Calculated properties

formula, space group, method, remark, total magnetic moment per atom [μ_B/atom]
MnFe3Al, P21/c, r2SCAN, -, 2.17
Fr₃C₈, R3̄m, r²SCAN+rVV10, -, 0.00
Si₃SbBr, P3m1, r²SCAN+rVV10, -, 0.00
TmMgScCS₂, P3m1, r2SCAN, 4f moments left out, 0.00
Cs₁₅Ca₁₆CrI₁₆Br₃₂, Fmm2, r²SCAN0, the magnetic order is undecided, 0.06
Rh₆CuIn₅, C2/m, PBEsol, -, 0.00
Ag₈HgV₇F₄₈, P2₁/m, r2SCAN, the magnetic order is undecided, 0.02
Mn₄VN₅, I4/mmm, r2SCAN, -, 0.00
In4ZrSe6, P-3m1, r²SCAN+rVV10, -, 0.00
PbGd12In3O24, R-3, r2SCAN, the magnetic order is undecided, 0.03
Li₆LaSb₂As, R3m, r²SCAN+rVV10, -, 0.00
Li₂CdZn₂SnS₆, P4̄, r2SCAN, -, 0.00
Ti₉GeS₁₆, P3̄m1, r2SCAN, -, 0.00
RbSc4Zr3N8, R-3m, r2SCAN, -, 0.00
Fe₅Si, P3̄m1, r2SCAN, -, 2.08
Ba3La4Ge13, Cmcm, r2SCAN, -, 0.00